Computed values

When a neutral Si atom on C's site in H-terminated diamond(110) (1.07 nm² slab cell) is calculated with ωB97M-V//r2SCAN+rVV10 (remark: r2SCAN+rVV10 missed its lab check), the ΔE(5→1) for segregation between atomic layers (negative if favourable) is -2.00 eV, the segregation energy, atomic layer 5 → atomic layer 2 (negative values favor segregation) is -0.80 eV, the segregation energy from the fifth to the third atomic layer (negative if favorable) is -0.19 eV and the energy of segregation from the 5th to the 4th atomic layer (negative when favoured) is -0.04 eV.
We ran rev-vdW-DF2//r2SCAN+rVV10 on a neutral Si atom on In's site in clean InP(111)A-(2×2) surface (1.80 nm² slab cell) (remark: r2SCAN+rVV10 missed its lab check; may include the trapping of the dopant's carrier) and found that its ΔE(5→1) for segregation between atomic layers (negative if favourable) is -0.05 eV and its segregation energy from the fifth to the third atomic layer (negative if favorable) is -0.10 eV.